Compound  Symmetry  Case  Functional  Solution energy of Cu relative to its pure element [eV]  Cu dissolution enthalpy under solute-saturated conditions [eV]  Relaxation volume of the Cu solute [Å3]  Enthalpy of solution at saturation relative to that from the pure element [eV]
Ru3Mo  P-6m2, no. 187  dilute-limit Cu incorporation  r2SCAN  0.01  0.01  -3.6  0.00
Mo2Zr2C3  C2/m, no. 12  dilute-limit Cu incorporation  r2SCAN  2.06  2.06  -0.5  0.00
IrCo3  Pm-3m, no. 221  dilute-limit Cu incorporation  r2SCAN  0.25  0.25  -3.2  0.00
Nb2MgB6  P6/mmm, no. 191  dilute-limit Cu incorporation  r2SCAN  1.34  1.34  -0.7  0.00
Hf2N  P42/mnm  dilute Cu solute  r2SCAN  2.10  2.64  17.2  0.54
Nb5N6  P63/mcm, no. 193  dilute-limit Cu incorporation  r2SCAN  0.66  0.66  -1.1  0.00
ZrHf4N5  I4/m, no. 87  dilute-limit Cu incorporation  r2SCAN  1.17  1.17  -1.8  0.00
hcp cobalt metal  -  dilute-limit Cu incorporation  r2SCAN  0.45  0.45  0.6  0.00